Calculated properties

Within transition-state theory on RPBE with r2SCAN+rVV10's prefactor, a single Nb atom adsorbed at a close-packed step of Ir(100) (remark: the same calculation in r2SCAN+rVV10 missed its lab check on barriers; the prefactor is assumed, and may be tenfold off) is found to have a step-down rate per path via exchange with a step-edge atom at 25 °C of 1e-07 s⁻¹, a step-down rate per path via exchange with a step-edge atom at 100 °C of 0.00083 s⁻¹, a step-down rate per path via exchange with a step-edge atom at 250 °C of 23 s⁻¹ and a step-down rate per path via exchange with a step-edge atom at 400 °C of 6900 s⁻¹.

Within transition-state theory on r2SCAN+rVV10 with PBEsol's prefactor, a lone Pt adatom at a square-microfaceted A step on Pd(111) (remark: this method missed its lab check on barriers; the adatom is metastable, as it's lower once it enters or rearranges the surface; the slab's magnetism may be an artefact; the prefactor is assumed, and may be tenfold off) is found to have a step-down rate per path via exchange with a step-edge atom at 25 °C of 2.5e+09 s⁻¹, a step-down rate per path via exchange with a step-edge atom at 100 °C of 9.5e+09 s⁻¹ and a step-down rate per path via exchange with a step-edge atom at 250 °C of 4.2e+10 s⁻¹.